Within hybrid DFT (HSE06), TiMo4AlC2 in P-6m2 is found to have a density of states within about 0.2 eV of the Fermi energy of 0.361 states/eV per atom.